Computed values

the antiperovskite La3InO(100) surface (No. 221) was studied in RPBE (remark: on the La2O side of (100), with the saddle 0.63 eV below the gas), where its RPBE activation energy for N2 dissociation from the gas phase equals 0.00 eV.
the VMnP(210) surface (No. 62) was studied in RPBE (remark: on (210), next to Mn and V), where its RPBE activation energy for N2 dissociation from the gas phase equals 0.74 eV, its dissociation barrier of adsorbed N2 (RPBE) equals 1.15 eV and its transition-state energy ETS for dissociative adsorption of N2 with the RPBE functional equals 0.74 eV.